Simulation summary

F diffusing interstitially in cassiterite (tin dioxide) (path: the lowest for long-range travel along one line, charge -1) was studied in r²SCAN (remark: not checked against measurements), where its diffusion barrier equals 0.10 eV, its pressure derivative of the migration barrier, dE_m/dP equals 0.6 Å³, its dE_m/dε for in-plane biaxial strain, (001) plane (ε > 0 in tension) equals -6 meV/%, its smallest signed change in migration barrier per unit tensile strain over all orientations, uniaxial stress along [100] equals -44 meV/% and its upper limit over orientations of the slope of hopping barrier versus tensile strain, uniaxial loading along [100] equals 41 meV/%.
Within r²SCAN, cubic carbon [Fd-3m, #227] (under [111] uniaxial compressive stress) is found to have a lateral strain in the [1-10] direction at 12% axial compression of 1.0 %, a lateral strain in the [1-10] direction at 14% axial compression of 1.3 %, a lateral strain in the [1-10] direction at 16% axial compression of 1.6 %, a lateral strain in the [1-10] direction at 18% axial compression of 2.0 %, a lateral strain in the [1-10] direction at 20% axial compression of 2.5 % and a lateral strain in the [1-10] direction at 22% axial compression of 3.2 %.